Computed values

cubic aluminium (space group Fm-3m), solute Hf atoms by PBEsol on r2SCAN geometries (remark: the same calculation in r2SCAN missed its lab check on differences between solutes) -> equilibrium activation energy for diffusion by the vacancy mechanism, relative to its most stable site 2.01 eV
W (space group Im-3m), dissolved Cd by r2SCAN (remark: this method missed its lab check on differences between solutes) -> equilibrium activation energy for diffusion by the vacancy mechanism, relative to its most stable site 4.99 eV
Ti (space group P63/mmc), dissolved K by r2SCAN (remark: this method missed its lab check on differences between solutes; this route is in doubt) -> equilibrium activation energy for diffusion by the vacancy mechanism, relative to its most stable site 2.42 eV
cubic metallic silver (space group Fm-3m), solute Co atoms by optB86b-vdW on r2SCAN geometries (remark: the same calculation in r2SCAN missed its lab check on differences between solutes) -> equilibrium activation energy for diffusion by the vacancy mechanism, relative to its most stable site 1.69 eV
hexagonal osmium (space group P6_3/mmc), solute Ni atoms by PBEsol on r2SCAN geometries (remark: the same calculation in r2SCAN missed its lab check on differences between solutes) -> equilibrium activation energy for diffusion by the vacancy mechanism, relative to its most stable site 6.12 eV
hexagonal hafnium metal (space group P6_3/mmc), solute Bi atoms by RPBE on r2SCAN geometries (remark: the same calculation in r2SCAN missed its lab check on differences between solutes) -> equilibrium activation energy for diffusion by the vacancy mechanism, relative to its most stable site 2.73 eV